[r²SCAN] Mg2TiRh3 (space group Cmmm): atomic volume = 15 Å³ per atom
[PBEsol] Y2PtGe (space group P2_1/m): enthalpy of formation = -1.1 eV per atom
[r2SCAN+U] In11VMo12O48 (space group Cmmm): atomic volume = 12 Å³ per atom
[r²SCAN] DyMnGe (space group Pnma) (remark: 4f moments left out): largest atomic magnetic moment = 3.78 μ_B, saturation magnetization = 0.00 T, spin polarization ratio at the Fermi energy (absolute value) = 0.00 %, energy change from FM to the most stable non-FM ordering = -80 meV per magnetic atom